Simulation summary

r2SCAN gives a BaCuO2(10-10) slab (space group No. 152) (16.3 Å thick) a mean distance to the nearest neighbour of 2.032 Å, a distance between the film's outermost nuclei of 15.87 Å and a shortest distance between two atoms of 1.778 Å. r2SCAN gives a LaNiAgSi2(100) slab (space group No. 129) (4.2 Å thick) a mean distance to the nearest neighbour of 2.436 Å, a distance between the film's outermost nuclei of 3.028 Å and a shortest distance between two atoms of 2.240 Å. r2SCAN predicts that the (10-10) surface of CoAl5 (space group P-3m1) (9.7 Å film) has a mean distance to the nearest neighbour of 2.576 Å, a distance between the film's outermost nuclei of 9.454 Å and a shortest distance between two atoms of 2.362 Å. r2SCAN predicts that a Ta3Al2C(001) slab (space group No. 213) (8.8 Å thick) has a mean distance to the nearest neighbour of 2.280 Å, a distance between the film's outermost nuclei of 7.929 Å and a shortest distance between two atoms of 1.987 Å. r2SCAN predicts that a SrCa3Zn2(110) slab (space group No. 99) (5.3 Å thick) has a mean distance to the nearest neighbour of 3.026 Å, a distance between the film's outermost nuclei of 3.008 Å and a shortest distance between two atoms of 2.959 Å. HSE06 gives the (100) surface of Cs2YbCl4 (space group I4/mmm) (10.6 Å film) a mean distance to the nearest neighbour of 2.935 Å, a distance between the film's outermost nuclei of 8.618 Å and a shortest distance between two atoms of 2.687 Å. r2SCAN predicts that a MgZr3Pt2PdAl2(010) slab (space group No. 38) (18.6 Å thick) has a mean distance to the nearest neighbour of 2.674 Å, a distance between the film's outermost nuclei of 17.08 Å and a shortest distance between two atoms of 2.539 Å. r2SCAN predicts that a HfWSi(100) slab (space group No. 62) (10.3 Å thick) has a mean distance to the nearest neighbour of 2.558 Å, a distance between the film's outermost nuclei of 9.326 Å and a shortest distance between two atoms of 2.402 Å. r2SCAN predicts that the (110) surface of ZrTaC (space group C2/m) (12.1 Å film) has a mean distance to the nearest neighbour of 2.173 Å, a distance between the film's outermost nuclei of 11.36 Å and a shortest distance between two atoms of 2.070 Å. r2SCAN gives a PtPd2Ge4(11-20) slab (space group No. 166) (7.9 Å thick) a mean distance to the nearest neighbour of 2.469 Å, a distance between the film's outermost nuclei of 6.232 Å and a shortest distance between two atoms of 2.421 Å. PBEsol gives a (110) slab of RuPtP (around 8 angstroms thick, outermost platinum swapped out for gold) a mean distance to the nearest neighbour of 2.338 Å, a height between the outermost atoms of 6.167 Å and a distance from a replaced site to the nearest atom of the rest of the film of 2.464 Å. r2SCAN gives an Ag8Cu(100) slab (space group No. 12) (8.7 Å thick) a mean distance to the nearest neighbour of 2.804 Å, a distance between the film's outermost nuclei of 8.018 Å and a shortest distance between two atoms of 2.739 Å.